DFT results

* Li2CdGeO4 (space group Pmn21), (120) surface: r²SCAN surface energy σ 0.72 J m-2
* CoFe5(110) surface (space group No. 65): r²SCAN surface energy σ 2.67 J m-2